Simulation summary

Pb5Ba3Si4O16 [Pm, No. 6] by MACE-MPA-0 (machine-learned potential) → formation energy -2.44 eV per atom
BaNiRuGe2 [I-4m2] by BEEF-vdW (remark: doubtful: it includes the strain energy of another functional's geometry) → formation energy -0.45 eV per atom
La3O8 [P-31m, No. 162] by OFR2 (remark: doubtful: it includes the strain energy of another functional's geometry) → formation energy -1.55 eV per atom
Cd2OSe [I-42d, No. 122] by PBEsol → formation energy -0.75 eV per atom
ThCs2H2S4 [P-1, No. 2] by HSE06 → formation energy -1.32 eV per atom
TaMo2Si6 [C2/m] by MACE-MPA-0 (machine-learned potential) → formation energy -0.46 eV per atom
IrMoNbZr [F-43m, No. 216] by PBEsol → formation energy -0.44 eV per atom
BaSeS [Cmcm, No. 63] by rev-vdW-DF2 → formation energy -1.48 eV per atom
Rb7CsAs2I2 [Pm, No. 6] by MS-PBEl (remark: doubtful: it includes the strain energy of another functional's geometry) → formation energy -0.69 eV per atom
BiScSe3 [P21/m, No. 11] by HSE06 → formation energy -1.16 eV per atom
InPd8 [I4/mmm, No. 139] by PBEsol → formation energy -0.22 eV per atom
CdGeBr4 [C2/m, No. 12], sheet, 1 layer by SevenNet-0 (machine-learned potential) (remark: doubtful: it includes the strain energy of another functional's geometry) → formation energy -0.85 eV per atom
ZnPt2Sc [P63/mmc, No. 194] by HSE06 (remark: doubtful: it includes the strain energy of another functional's geometry) → formation energy -1.06 eV per atom
RhLa3O7 [Cmcm, No. 63] by MACE-MPA-0 (machine-learned potential) → formation energy -2.76 eV per atom
ZnSr2P2 [Ibam, No. 72] by PBEsol → formation energy -0.95 eV per atom
TiTa2HfSe8 [Cm, No. 8] by HSE06+D3(BJ) (remark: doubtful: it includes the strain energy of another functional's geometry) → formation energy -1.12 eV per atom